Simulation summary

Within DFT (PBEsol), a Zr-for-W substitution in trigonal WMo2 (P-3m1) (site fraction 1/9) is found to have a density of states within about 0.4 eV of the Fermi energy of 0.540 states/eV per atom.